Computed values

1. Ca2Be2ZrN4 [P21/c]: r²SCAN magnetic moment 0.00 μB per atom
2. VMgO3 [Cm]: r²SCAN largest atomic moment 0.70 μB, magnetisation 0.00 T, lead of parallel spins over the best other order -14 meV per magnetic atom
3. KNpO3 [Pm-3m]: r²SCAN volume 15.7 Å³ per atom
4. LiNi2NbO6 [R3]: r²SCAN volume 9.9 Å³ per atom